RuH2(PF3)3 adsorbed on the Al/Ru-terminated RuAl(110) surface by rev-vdW-DF2 (remark: some starts fell apart, so it may be short-lived) => max. Ru-H bond length (adsorbate) 1.91 Å